Simulation summary

With DFT (r2SCAN), we obtain for an O atom (bonded to 2 In, 1 Ga and 1 Zn at 1.91 to 2.25 Å) in InGaZnO4 in the amorphous state (non-defective cell, melt-quench realization 2) (remark: such values missed their lab check; a learned potential made the glass) a ¹⁷O quadrupole coupling C_Q (eQV_zz/h) of -2.51 MHz and a quadrupole asymmetry parameter η of 0.69.